First-principles data

amorphous phase of InGaZnO4 (270 K/ps quench), O atom (bonded to 1 In, 1 Ga and 1 Zn; 3.08 Å from the defect) at an O vacancy holding one H (charge +1; as H on metal; the missing O was bonded to 2 In and 1 Ga; nearest metals Ga at 1.9 Å, In at 2.3 Å, In at 2.6 Å, Zn at 2.8 Å and In at 3.1 Å) by LAK on r2SCAN geometries (remark: such values missed their lab check; a learned potential made the glass) => quadrupole coupling C_Q of ¹⁷O 4.69 MHz